With DFT-PBEsol, we obtain for AgPt4Sr in F-43m, #216 (fixed CaPt4Ag cell) a calculated band gap of 0.0 eV. With DFT-PBEsol, we obtain for Al4CdAs4S in R3m, #160 (-1% isotropic strain within the (10-10) plane) a lowest optical phonon at the zone centre (negative if imaginary) of 38.20 cm⁻¹, a mean electronic relative permittivity of 8.833 and a long-wavelength refractive index (mean over directions) of 2.972. Calculations on ordered AuTe0.5Se0.25S0.25 in Cm, #8 with DFT-PBEsol yield a density of states within about 0.4 eV of the Fermi level of 0.307 states/eV per atom, a shear modulus (Hill average) of 10.38 GPa, a Young's modulus (Hill average) of 29.07 GPa, a highest zone-centre vibration of the computed cell of 257.9 cm⁻¹, an energy of mixing from Au2TeS and Au2TeSe in the Cmc21 structure of 3.996 meV/atom and a Poisson's ratio (Hill average) of 0.401. With HISS+SOC, we obtain for ordered Na0.5Li0.5SnBr3 in R3, #146 (fixed NaLiSn2Cl6 cell) a lowest optical phonon at the zone centre (negative if imaginary) of 41.30 cm⁻¹. Calculations on Ga4Pb3CaO10 in P1, #1 with MACE-MPA-0+D3(BJ) (machine-learned potential) yield a volume of 14 Å³ per atom. Calculations on NbSi2 in P21/m with PBEsol+DMFT yield a largest lasting moment of a d shell in the paramagnet of 0.081 μB, a largest instantaneous moment of a d shell of 1.704 μB and a mass enhancement of the quasiparticles of 1.059. With PET-OMAD-S (machine-learned potential), we obtain for GaPt2TiSr in I-4m2, #119 a volume of 20 Å³ per atom. Calculations on ordered In0.5Ga0.5S in Pmn2_1, #31 (under uniaxial strain of -2.4% in the [010] direction) with PET-OMat-S (machine-learned potential) (remark: doubtful: it relaxed to a cell whose proportions differ from the given one's by over 8%) yield a mean lattice thermal conductivity at 300 K of 6.222 W/(m K) and a mean lattice thermal conductivity at 300 K with a single isotope of each element of 6.247 W/(m K). Calculations on SrCaGe2Se4 in P2/m (+1.2% biaxial strain in the (001) plane) with DFT-PBEsol yield an energy relative to the unstrained cell of 1.820 meV/atom and a mean in-plane stress, positive in tension of 0.967 GPa. Calculations on SrAg4P2 in R-3m, #166 with MS-B86bl yield a volume of 20 Å³ per atom. Calculations on hexagonal Mn3Ge with DFT-r2SCAN yield a lattice constant a of 5.452 Å, a lattice constant c of 4.384 Å, a density of 6.989 g/cm³, a mean distance to the nearest neighbour of 2.687 Å, a shortest distance from Ge to its first shell of neighbours of 2.687 Å and a longest distance from Ge to its first shell of neighbours of 2.726 Å. Measurements on it find a = 5.347 Å (D0_19, composition Mn3.4Ge). With HSE06+BSE, we obtain for magnesium aluminate in Imma, #74 a refractive index at 589 nm with excitons of 1.754. Measurements on MgAl2O4 (cubic spinel, Fd-3m) find a refractive index of 1.72 (ceramic). Calculations on CdGa2O4 in Fd-3m (on the lattice of ZnGa2O4) with DFT-r2SCAN yield a lowest optical phonon at the zone centre (negative if imaginary) of 134.2 cm⁻¹. With DFT-PBEsol, we obtain for Sc2Ba2Si2O in I4/mmm, #139 an energy of formation of -1.3 eV per atom. Calculations on ZrPdAg in I4mm with mBEEF yield a density of states within about 0.2 eV of the Fermi level of 0.399 states/eV per atom and a mean Fermi velocity of 5.108 10⁵ m/s. With PET-MAD-S 1.6+D3(BJ) (machine-learned potential), we obtain for AsSeCl in P3m1 (at 4 GPa) a lowest optical phonon at the zone centre (negative if imaginary) of 119.4 cm⁻¹.